Simulation summary

rev-vdW-DF2 gives a MoF5 surface species on tetragonal MoSi2(110) with Mo and Si in the outermost layer a shortest adsorbate-to-substrate Mo–Si bond distance of 2.53 Å, a shortest Mo-Mo bond length at the adsorbate/surface interface of 2.98 Å, a shortest adsorbate-to-substrate F–Mo bond distance of 2.17 Å and a maximum Mo-F bond length within the adsorbate of 2.02 Å.